Computed values

crystal  system  theory  remark  quadrupole coupling C_Q of ¹⁷O [MHz]
a-InGaZnO4 cooled at a rate of 270 × 10¹² K/s  O atom (bonded to 3 In and 1 Zn at 2.05 to 2.45 Å), defect-free, quenched sample 6  r2SCAN with semicore states  such values missed their lab check; a learned potential made the glass  2.36